First-principles data

According to LAK on r²SCAN geometries, InSb (space group F-43m) doped with 9.0×10²⁰ cm⁻³ Zn occupying 6.25% of the In sublattice (neutral dopants in a periodic supercell, lattice constants fixed at the undoped r2SCAN+rVV10 values, without SOC) (remark: not checked against measurements) has a doped-to-undoped band velocity ratio at the Fermi surface, corrected for supercell band folding of 1, an unfolded spectral weight at the Fermi level of 96 %, a Zn contribution to the band at the Fermi level of 2.1 % and a pre-doping band weight on the replaced atom at E$_F$ of 1.4 %.
According to PBE0-D3(BJ) on r²SCAN+rVV10 geometries, the reaction Zn-O + H2O → Zn-OH + H-O of one molecule with one Zn-O bond in vitreous ZnSnO$_3$ (one reaction site selected for a low transition state, bond length 2.01 Å, 4 O on the attacked Zn, 2 Sn and 1 Zn on the leaving O, angles to that bond at O of 98° and 132°) (remark: not checked against measurements; a learned potential made the glass; other bonds change too; the search is unsure in glasses with a metal; includes a lasting rearrangement of the glass) has a ΔE(free molecule + empty glass → pre-reaction complex) of -0.44 eV.
At the HISS level, interstitial H in amorphous In-Sn-Zn oxide (In:Sn:Zn = 4:1:1) (150-atom sample no. 1, Fermi level at the conduction band minimum, against ½H2) (remark: a learned potential made the glass; not checked against measurements) shows a defect formation energy at the lowest-energy site, q = +1 of -1.09 eV and an E$_{form}$ at the most stable site (q = -1, hydride only for q = -1) of 0.53 eV.
At the r²SCAN+rVV10 level, a single Cr adatom at an A step (with a square microfacet) of Ag(111) shows an E(step foot) − E(terrace) of -0.590 eV.
According to DD-PBE0 on HSE06 geometries, the Hf$_\text{Al}$–V$_\text{Al}$ pair in AlN (charge -1, spin 1/2, about C1 symmetry, nucleus: Al with 4 N at 1.87 to 1.89 Å, 1.89 Å from the atom with the most spin) (remark: the sign means little, as η is near 1) has a ²⁷Al quadrupolar coupling constant of -4.37 MHz.
According to DD-PBE0 on HSE06 geometries, Os on Zn's site in wurtzite ZnO (space group P63mc) (charge +3, spin 1/2, about Cs symmetry, nucleus: O with 1 Os at 1.85 Å and 3 Zn at 2.12 to 2.19 Å, 1.85 Å from the atom with the most spin, mean of 2 alike) has a ¹⁷O isotropic hyperfine coupling constant of -1.95 MHz, a ¹⁷O anisotropic HFCC A$_{aniso}$ (A∥ = A$_{iso}$ + 2A_aniso) of -5.99 MHz, a ¹⁷O quadrupole coupling constant of 6.19 MHz and a local spin population from Voronoi analysis of 0.022 electrons.
At the r2SCAN level, Mo$_3$Al (space group #223) (Cr$_3$Si-type crystal, [100] shear loading on (011), cell otherwise free to relax) shows a Cauchy shear stress at 21% shear strain of 20.5 GPa, a Cauchy shear stress at 24.5% shear strain of 22.6 GPa, a Cauchy shear stress at 28% shear strain of 24.0 GPa, a Cauchy shear stress at 31.5% shear strain of 24.6 GPa and a Cauchy shear stress at 35% shear strain of 23.9 GPa.
According to PBEsol, amorphous VN (begun with parallel moments) (remark: a learned potential made the glass) has a net magnetic moment of 0 μB/atom.
According to rev-vdW-DF2, the band of the umbrella of CH3 bonded to Si (2 modes per cell) at the reacting site before the step O-H* + SiMe3(NMe2) → O-SiMe3* + HNMe2 on (101) surface of low cristobalite (SiO$_2$) carrying 2.4 Me3SiO and 2.4 OH groups per nm² (computational cell 1.6 nm² in area) (remark: not checked against measurements; one of several forms of this termination) has a per-cell infrared absorption intensity for light polarized normal to the surface of 1.5 km/mol.
According to HSE06 on r²SCAN+rVV10 geometries, tetragonal (P42/nmc) HfO2 with Y on 6.25% of the cation sites and compensating vacancies on 1.56% of the O sites (clamped to the polar phase's (111) plane at -2% biaxial strain, in its own lowest orientation, one quasi-random Hf30Y2O63 cell) (remark: not checked against measurements; the tetragonal cell is distorted, and is tetragonal only on average) has an offset of the highest occupied level from that of the polar Pca2_1 film, aligned at the anions of -0.09 eV and a lowest unoccupied level relative to that of the polar Pca21 film, aligned at the anions of 1.03 eV.
At the rev-vdW-DF2 level, the reaction cyclo[CCCHCH(O)CHCH]* → cyclo[CCCHCCH(O)CH]* + H* on Ir(100) (remark: not checked against measurements) shows a reaction energy relative to isolated adsorbed species, without coadsorbate interactions of 0.94 eV.
At the r²SCAN+rVV10//rev-vdW-DF2 level, the decomposition of Al(CH$_3$)$_2$Cl* to Al(CH$_3$)Cl* + CH$_3$* on F-covered Al/Ir-terminated IrAl(110) at 9.8 F/nm² (slab area 1.02 × 10⁻¹⁴ cm² per cell) (remark: the same calculation in rev-vdW-DF2 missed its lab check on clean surfaces' barriers; the surface itself rearranges; the layer rearranges into a higher form than its reference, and a lower one may exist; an adsorbed state may be short-lived; it may split as it lands; the layer has a lower arrangement that the search missed; the barrier may be too high, as the path starts above the reactants' lowest state; the saddle has no imaginary mode on a rigid slab; the search may have missed a lower arrangement of the layer; may include a further rebuilding of the surface; an earlier saddle may be higher; further bonds break past the saddle) shows an activation energy from the adsorbed reactant of 0.51 eV.